Calculated properties

Calculations on Al_Be in BeNaSb (P6₃/mmc, no. 194) (-1.6% biaxial strain in the (0001) plane, 1/8 doping) with PBEsol+D3 (remark: doubtful) yield a net spin moment of the cell of 0.491 μB and a largest spin moment on one atom of 0.037 μB.
Calculations on the (010) surface of CaSb2 (P21/m) (8.6 Å film) with WC (remark: doubtful) yield a density of states within about 0.2 eV of the Fermi level of 0.441 states/eV per atom.
Calculations on V_Ti× in ordered Hf₀.₂Ti₀.₈N (I4/m, no. 87) (30-site supercell) with PBE yield a mean outward shift of the defect site's first shell of neighbours of 0.085 Å and a largest shift of a host atom of 0.129 Å.
Calculations on a (110) slab of rocksalt ClLi (slab thickness = 12.6 Å) with WC yield a theoretical smallest direct gap of 5.257 eV. In experiments on bulk ClLi (NaCl structure, Fm-3m), the band gap is 9.4 eV.
Calculations on a (100) slab of AgAuCu₂Sn₂ (I4mm, no. 107) (slab thickness = 8.2 Å) with PBEsol yield a mean distance to the nearest neighbour of 2.620 Å, a distance between the film's outermost nuclei of 6.349 Å and a shortest distance between two atoms of 2.580 Å.
With r²SCAN, we obtain for C₂SiZr (P3m1, no. 156) a theoretical widest gap near the Fermi level of 1.403 eV and a theoretical gap between filled and empty levels of 1.403 eV.
Calculations on a (100) slab of GaIn₂N₆Sc₃ (C2/m, no. 12) (slab thickness = 14.5 Å) with HSE06 (remark: doubtful: the step to a band edge, which was taken from another method's bands, may not hold here) yield a theoretical smallest direct gap of 0.455 eV.
Calculations on V_S× (site 1 of 7) in NbS₇SeW₃ (Pm, no. 6) (relative to the pure elements, supercell of 24 atoms) with optB88-vdW (remark: doubtful: it includes the strain energy of another functional's geometry) yield a formation energy of 3.2 eV.
Calculations on a sheet of WNbS4 with PBE yield a work function of 5.9 eV.
Calculations on HfLi₂O₆W (R3, no. 146) with r2SCAN+rVV10 yield a theoretical widest gap near the Fermi level of 3.312 eV and a theoretical gap between filled and empty levels of 3.312 eV.
Calculations on a (010) slab of CuInSSe (Cc, no. 9) (slab thickness = 8.1 Å) with PBE yield an electron affinity of 4.4 eV.
Calculations on InGaScN3 (P21) with B3LYP yield a theoretical band gap of 3.9 eV.